Computed values

MoWSe4 (P-3m1), +2.4% uniaxial strain along [11-20]; DFT-PBE; hole mass (harmonic mean over directions) 0.860 m_e
Al9 Nb2 Ta1 Ti4 (#47), ε_biax = +2% in the (010) plane; DFT-PBEsol; density of states within about 0.4 eV of the Fermi level 0.617 states/eV per atom
Sc2 Se2 Te1, two-dimensional structure, in-plane strain: +0.75%, biaxial; BLYP; calculated band gap 0.7 eV
Fe (I4/mmm); DFT-PBEsol; density of states within about 0.4 eV of the Fermi level 1.329 states/eV per atom; largest spin moment on one atom 1.251 μB [expt.: Fe (fcc, Fm-3m): ordered moment = 0.7 μB (for Fe, metastable fcc phase)]
Ba1 Lu1 Na3 Se4 (#215); HSE06@PBE; calculated smallest direct gap 3.433 eV
Co1 Fe1 Mn1 O4 (#15); PBE+U; formation energy -1.7 eV per atom
C1 Li1 (#71); DFT-PBEsol; longest distance from C to its first shell of neighbours 1.259 Å
B3 BeSe, ε_[111] = -2.4%, uniaxial; PBE+D3(BJ); static dielectric constant 8
PdPtSn8 (C222), -1.5% uniaxial strain along [100]; DFT-r2SCAN; longest distance from Pd to its first shell of neighbours 2.821 Å; mean transverse strain 0.514 %
Co2 Fe3 Mn7 (#115); DFT-PBEsol; formation energy 0.0 eV per atom
InGaTe2, sheet; DFT-HSE06 (remark: doubtful); electron affinity 3.7 eV
Ca1 I8 Pb3, two-dimensional structure, in-plane strain: +3%, biaxial; HSE06@PBE; electron affinity 3.7 eV
Nb1 O6 Pb2 Zr1 (#225); SevenNet-0 (machine-learned potential); lowest optical phonon at the zone centre (negative if imaginary) -101.4 cm⁻¹
Ir1 Re3 (#139), ε_biax = -1% in the (001) plane; MACE-MPA-0 (machine-learned potential); volume 15 Å³ per atom
L12 HfRh₃, under 8 GPa; DFT (LDA); density of states within about 0.2 eV of the Fermi level 0.845 states/eV per atom; mean Fermi velocity 4.468 10⁵ m/s
Br2 Fe1 (#136); vdW-DF-C09 (remark: not the ground state); density of states within about 0.2 eV of the Fermi level 1.238 states/eV per atom; spin polarisation near the Fermi level -99.27 %; largest spin moment on one atom 3.463 μB [expt.: Br2 Fe1 (P-3m1): ordered moment = 4.2 μB (for Fe, 4.2 K)]